titanium nitride, same cell size and shape as TiC by DFT-PBEsol => density of electronic states g(E) within roughly 0.2 eV on either side of the Fermi level 0.442 states/eV per atom, Fermi-surface average of vF 6.818 10⁵ m/s, isotropically averaged Drude plasma energy 7.503 eV, ⟨ρλ⟩ (orientational average) 6.183 10⁻¹⁶ Ω m²; vs lab value: unstrained TiN (Fm-3m): plasma energy 7 eV
CaTl (Pm-3m), on the lattice of CaHg by rSCAN => density of electronic states g(E) within roughly 0.2 eV on either side of the Fermi level 0.398 states/eV per atom
Heusler TiNi2Al by optB88-vdW => density of electronic states g(E) within roughly 0.2 eV on either side of the Fermi level 0.864 states/eV per atom, Fermi-surface average of vF 3.105 10⁵ m/s
CaAuSb (F-43m) by DFT-PBEsol => density of electronic states g(E) within roughly 0.2 eV on either side of the Fermi level 0.082 states/eV per atom, polycrystalline shear modulus in the Voigt-Reuss-Hill approximation 31.53 GPa, Hill Young's modulus EH 81.55 GPa, elastic tensor component C11 104.4 GPa, elastic tensor component C12 46.40 GPa, elastic tensor component C44 33.34 GPa